Calculated properties

cubic Zr4H7O [P-43m], Zr-site Sc, site fraction 1/8 by PBEsol (remark: doubtful) => DOS within ~0.4 eV of EF 0.218 states/eV per atom